Simulation summary

We ran LAK on r²SCAN geometries on a Ga atom (bonded to 4 O; 3.61 Å from the defect) at an O vacancy holding one H (charge +1; as H on metal; the missing O was bonded to 2 In, 1 Ga and 1 Zn; nearest metals In at 2.1 Å, Zn at 2.2 Å, Ga at 2.2 Å, In at 2.8 Å and Ga at 3.3 Å) in amorphous InGaZnO4 generated with a cooling rate of 3 K/ps (remark: such values missed their lab check; a learned potential made the glass; includes a lasting rearrangement of the glass) and found that its quadrupole coupling C_Q of ⁷¹Ga is 21.4 MHz. When a Ga atom (neighbours O at 1.82, 1.85 and 1.92 Å; H at 1.60 Å; nearest metal Zn at 2.84 Å; 1.6 Å from the defect) at an O vacancy holding one H (charge -1; as H on metal; the missing O was bonded to 1 In, 1 Ga and 2 Zn; nearest metals Ga at 1.7 Å, Zn at 2.1 Å, In at 2.5 Å, Zn at 2.9 Å and Zn at 3.5 Å) in In-Ga-Zn oxide (amorphous, 4:2:3 metal atomic ratio) is calculated with LAK on r²SCAN geometries (remark: such values missed their lab check; a learned potential made the glass; it may ionize in a larger cell; metals trap two of the electrons, and in HSE06 such forms are almost never as stable as charge +1), the quadrupole coupling C_Q of ⁷¹Ga is 22.9 MHz and the field-gradient asymmetry η is 0.62. When a Ga atom (bonded to 4 O; 1.73 Å from the defect) at an O vacancy (charge +2; the missing O was bonded to 3 Ga; nearest metals Ga at 1.7 Å, Ga at 1.9 Å, Zn at 3.1 Å, Zn at 3.3 Å and Ga at 3.4 Å) in amorphous In-Ga-Zn oxide (In:Ga:Zn = 1:3:2) is calculated with HSE06 on r²SCAN geometries (remark: such values missed their lab check; a learned potential made the glass; includes a lasting rearrangement of the glass), the quadrupole coupling C_Q of ⁷¹Ga is 20.3 MHz. When a Ga atom (bonded to 5 O; to 4 O without the defect; 3.84 Å from the defect) at interstitial H (charge -1; as H on metal; nearest metals In at 1.8 Å, In at 2.1 Å, In at 2.8 Å, In at 2.8 Å and In at 2.8 Å) in In-Ga-Zn oxide (amorphous, 10:1:1 metal atomic ratio) is calculated with LAK on r²SCAN geometries (remark: such values missed their lab check; a learned potential made the glass; usually not the lowest form at this charge), the quadrupole coupling C_Q of ⁷¹Ga is -13.2 MHz. We ran r2SCAN on a Ga atom (bonded to 4 O; 3.45 Å from the defect) at an O vacancy holding one H (charge +1; as H on metal; the missing O was bonded to 3 Ga; nearest metals Ga at 1.8 Å, Ga at 1.8 Å, Ga at 2.6 Å, Ga at 3.1 Å and Ga at 3.4 Å) in amorphous Ga2O3 (a-Ga2O3) (remark: such values missed their lab check; a learned potential made the glass) and found that its quadrupole coupling C_Q of ⁷¹Ga is 15.5 MHz and its field-gradient asymmetry η is 0.56. When a Ga atom (bonded to 4 O at 1.83 to 1.89 Å) in In-Ga-Zn oxide (amorphous, 1:1:2 metal atomic ratio) (defect-free, melt-quenched sample 2) is calculated with HSE06 on r²SCAN geometries (remark: such values missed their lab check; a learned potential made the glass), the quadrupole coupling C_Q of ⁷¹Ga is 10.5 MHz. We ran r2SCAN on a Ga atom (bonded to 4 O at 1.81 to 1.89 Å) (the higher in coupling of 2 such) in In-Ga-Zn oxide (amorphous, 1:4:1 metal atomic ratio) (defect-free, melt-quenched sample 2) (remark: such values missed their lab check; a learned potential made the glass) and found that its quadrupole coupling C_Q of ⁷¹Ga is 13.4 MHz and its field-gradient asymmetry η is 0.79. We ran r²SCAN with semicore states on a Ga atom (bonded to 4 O at 1.81 to 1.89 Å) (the highest in coupling of 3 such) in In-Ga-Zn oxide (amorphous, 1:2:1 metal atomic ratio) (defect-free, melt-quenched sample 4) (remark: such values missed their lab check; a learned potential made the glass) and found that its quadrupole coupling C_Q of ⁷¹Ga is 20.7 MHz. When a Ga atom (bonded to 4 O; 3.21 Å from the defect) at an O vacancy (charge +2; the missing O was bonded to 1 Ga and 3 Zn; nearest metals Ga at 2.1 Å, Zn at 2.2 Å, Zn at 2.2 Å, Zn at 2.2 Å and Ga at 3.0 Å) in amorphous gallium zinc oxide with an atomic Ga:Zn ratio of 1:1 is calculated with LAK on r²SCAN geometries (remark: such values missed their lab check; a learned potential made the glass; includes a lasting rearrangement of the glass; the sign means little, as η is near 1), the quadrupole coupling C_Q of ⁷¹Ga is -17.0 MHz. We ran HSE06 on r²SCAN geometries on a Ga atom (bonded to 4 O at 1.82 to 1.88 Å) (the lower in coupling of 2 such) in amorphous gallium zinc oxide with an atomic Ga:Zn ratio of 5:1 (defect-free, melt-quenched sample 1) (remark: such values missed their lab check; a learned potential made the glass) and found that its quadrupole coupling C_Q of ⁷¹Ga is 11.8 MHz. We ran HSE06 on r²SCAN geometries on a Ga atom (bonded to 4 O; 2.78 Å from the defect) at interstitial H (charge -1; as a hydroxyl; nearest metals Ga at 2.4 Å, Ga at 2.5 Å, Ga at 2.5 Å, Ga at 2.8 Å and In at 2.9 Å) in amorphous In-Ga oxide (In:Ga = 1:1) (remark: such values missed their lab check; a learned potential made the glass; it may ionize in a larger cell; metals trap two of the electrons, and in HSE06 such forms are almost never as stable as charge +1; includes a lasting rearrangement of the glass) and found that its quadrupole coupling C_Q of ⁷¹Ga is -26.6 MHz. When a Ga atom (bonded to 5 O at 1.88 to 2.04 Å) in In-Ga-Zn oxide (amorphous, 3:2:1 metal atomic ratio) (defect-free, melt-quenched sample 2) is calculated with HSE06 on r²SCAN geometries (remark: such values missed their lab check; a learned potential made the glass), the quadrupole coupling C_Q of ⁷¹Ga is -7.7 MHz.